Calculated properties

With DFT-PBEsol, we obtain for CoNiCd2 in P4/mmm a lowest optical phonon at the zone centre (negative if imaginary) of 56.21 cm⁻¹. Calculations on CoGaMn2 in F-43m (+1.6% biaxial strain parallel to (111)) with DFT-PBEsol (remark: doubtful) yield a lowest optical phonon at the zone centre (negative if imaginary) of 208.7 cm⁻¹. With DFT-PBEsol, we obtain for In2Ir in P4/mmm a lowest optical phonon at the zone centre (negative if imaginary) of 88.76 cm⁻¹, a resistivity from phonons at 300 K (in the basal plane) of 11.03 μΩ cm, a resistivity from phonons at 300 K (along c) of 8.574 μΩ cm, an electron-phonon coupling constant λ of 0.226 and an electrons' mean free path at 300 K of 16.41 nm. Calculations on AuInSn in P63mc with DFT-PBEsol yield a lowest optical phonon at the zone centre (negative if imaginary) of 33.73 cm⁻¹, a resistivity from phonons at 300 K (in the basal plane) of 17.50 μΩ cm, a resistivity from phonons at 300 K (along c) of 25.11 μΩ cm, an electron-phonon coupling constant λ of 0.814 and an electrons' mean free path at 300 K of 5.537 nm. Calculations on CuMgScSn in F-43m (using the MgScPdSn cell parameters) with DFT-HSE06 yield a lowest optical phonon at the zone centre (negative if imaginary) of 85.02 cm⁻¹. With DFT-r2SCAN, we obtain for O6Sn2Zr in P-31m (using the ZrGe2O6 cell parameters) a lowest optical phonon at the zone centre (negative if imaginary) of 72.45 cm⁻¹. With MACE-MPA-0 (machine-learned potential), we obtain for MgZnO2 in I41/amd a lowest optical phonon at the zone centre (negative if imaginary) of 150.2 cm⁻¹. With DFT-r2SCAN, we obtain for Si2SnGe in Cc a lowest optical phonon at the zone centre (negative if imaginary) of 79.44 cm⁻¹. With DFT-PBEsol, we obtain for CoNi3Fe2 in P2/m a lowest optical phonon at the zone centre (negative if imaginary) of 125.3 cm⁻¹. Calculations on LiCd2GaO4 in I-42m (on the lattice of LiZn2GaO4) with DFT-HSE06 yield a lowest optical phonon at the zone centre (negative if imaginary) of 111.0 cm⁻¹. Calculations on Cu2Ni3 in R-3m (at p = 8 GPa) with DFT-PBEsol yield a lowest optical phonon at the zone centre (negative if imaginary) of 85.21 cm⁻¹. With PET-OMAD-S (machine-learned potential), we obtain for Ga4BAs5 in I-4m2 a lowest optical phonon at the zone centre (negative if imaginary) of 58.90 cm⁻¹. Calculations on Al2AsGaP2 in P3m1 with DFT-PBEsol yield a lowest optical phonon at the zone centre (negative if imaginary) of 66.49 cm⁻¹, a mean lattice thermal conductivity at 300 K of 38.28 W/(m K), a lattice thermal conductivity across the c axis at 300 K of 42.60 W/(m K), a lattice thermal conductivity along the c axis at 300 K of 29.66 W/(m K) and a mean lattice thermal conductivity at 300 K with a single isotope of each element of 38.81 W/(m K). With DFT-r2SCAN, we obtain for Ba2FO3Sc in P4/nmm a lowest optical phonon at the zone centre (negative if imaginary) of 45.17 cm⁻¹. Calculations on In3N2As in P63mc with DFT-r2SCAN yield a lowest optical phonon at the zone centre (negative if imaginary) of 23.89 cm⁻¹. Calculations on GaAlB2N4 in Amm2 (-0.75% biaxial strain in the (001) plane) with DFT-r2SCAN yield a lowest optical phonon at the zone centre (negative if imaginary) of 197.8 cm⁻¹. With DFT-r2SCAN, we obtain for AuPd in C2/m a lowest optical phonon at the zone centre (negative if imaginary) of 70.12 cm⁻¹. With PET-OMat-S (machine-learned potential), we obtain for As4In6PSb in P3m1 a lowest optical phonon at the zone centre (negative if imaginary) of 22.74 cm⁻¹. With DFT-PBEsol, we obtain for Cu3Ir in I4/mmm a lowest optical phonon at the zone centre (negative if imaginary) of 144.9 cm⁻¹, a resistivity from phonons at 300 K (in the basal plane) of 14.59 μΩ cm, a resistivity from phonons at 300 K (along c) of 29.99 μΩ cm, an electron-phonon coupling constant λ of 0.180 and an electrons' mean free path at 300 K of 7.988 nm. With DFT-PBEsol, we obtain for MgAl2Te4 in I422 a lowest optical phonon at the zone centre (negative if imaginary) of -97.86 cm⁻¹. With DFT-PBEsol, we obtain for HgS2Sn in P3m1 (+0.5% [11-20] uniaxial strain) (remark: doubtful: it relaxed to a cell whose proportions differ from the given one's by over 8%) a lowest optical phonon at the zone centre (negative if imaginary) of 18.96 cm⁻¹. Calculations on S2Te in R-3m with r²SCAN+D3(BJ) yield a lowest optical phonon at the zone centre (negative if imaginary) of 40.31 cm⁻¹. With r²SCAN+rVV10, we obtain for S2Te2WZr in P3m1 (at p = 2 GPa) a lowest optical phonon at the zone centre (negative if imaginary) of 27.21 cm⁻¹. Calculations on Al2As4Ga3P in R3m (-2.4% [11-20] uniaxial strain) with PET-OMat-S+D3(BJ) (machine-learned potential) yield a lowest optical phonon at the zone centre (negative if imaginary) of 42.43 cm⁻¹. Calculations on CGeSi4 in Imm2 with DFT-r2SCAN yield a lowest optical phonon at the zone centre (negative if imaginary) of 120.9 cm⁻¹. With SevenNet-0 (machine-learned potential), we obtain for OTi3 in R-3c a lowest optical phonon at the zone centre (negative if imaginary) of -96.19 cm⁻¹. Calculations on C2CsKPd in P3m1 with sX-LDA yield a lowest optical phonon at the zone centre (negative if imaginary) of 39.57 cm⁻¹. Calculations on KCd2InSe4 in I-42m with DFT-PBEsol (remark: doubtful: it relaxed to a cell whose proportions differ from the given one's by over 8%) yield a lowest optical phonon at the zone centre (negative if imaginary) of 32.04 cm⁻¹, a mean electronic relative permittivity of 6.857 and a long-wavelength refractive index (mean over directions) of 2.619. With B3LYP, we obtain for CdNaO2Tl in C2/m a lowest optical phonon at the zone centre (negative if imaginary) of 20.96 cm⁻¹. With rVV10, we obtain for Pt5S3Se5Te2 in P3m1 (at p = 8 GPa) a lowest optical phonon at the zone centre (negative if imaginary) of 31.97 cm⁻¹. With DFT-PBEsol, we obtain for F6GeSr in Fm-3m (+2.4% (111) biaxial strain, out-of-plane dimension fixed) a lowest optical phonon at the zone centre (negative if imaginary) of 49.49 cm⁻¹, a mean electronic relative permittivity of 1.851, a long-wavelength refractive index (mean over directions) of 1.361 and a birefringence (extraordinary less ordinary index) of -0.004. Calculations on O6Sc2SrTi in P-3m1 with DFT-PBEsol yield a lowest optical phonon at the zone centre (negative if imaginary) of -222.9 cm⁻¹, a mean electronic relative permittivity of 5.522 and a long-wavelength refractive index (mean over directions) of 2.350.